At the rev-vdW-DF2 level, RuF5 adsorbed on Al-terminated RuAl(100) precovered with 14.9 Al per nm² (1.07 nm² cell) (remark: this method missed its lab check on clean surfaces; the surface itself rearranges; it may split as it lands; the layer is metastable) shows an adsorption energy (negative if bound) of -7.40 eV and a change in adsorption energy from the clean surface (positive if weaker) of 1.52 eV.